{"formula": "W6SnPb", "sg": "F4132, cubic", "case": "2 + 2 superlattice", "xc": "r2SCAN", "computed E_gap [eV]": 0.00}
{"formula": "Zr4Ni", "sg": "I4/m", "xc": "r2SCAN", "computed E_gap [eV]": 0.00}
{"formula": "BaSrNi2S6", "sg": "P-6m2", "case": "1 + 1 superlattice", "xc": "PBEsol+DMFT", "computed E_gap [eV]": 0.00}
{"formula": "Ir2SiGeP2", "sg": "Pm, monoclinic", "case": "1 + 1 superlattice", "xc": "mBJ", "computed E_gap [eV]": 0.15}
{"formula": "BaC2", "sg": "C2/m, monoclinic", "xc": "rMS-RPBEl", "computed E_gap [eV]": 2.72}
{"formula": "Sr2Pt6BC", "sg": "P4mm", "case": "2 + 2 superlattice", "xc": "HSE06", "computed E_gap [eV]": 0.00}
{"formula": "B1 CaO", "xc": "rSCAN", "computed E_gap [eV]": 4.24, "observed": "band gap = 7.0 eV (NaCl type, approximate value)"}
{"formula": "Ni2B", "sg": "I4/mcm", "xc": "r²SCAN+rVV10", "computed E_gap [eV]": 0.00, "observed": "band gap = 0 eV (metallic, no gap)"}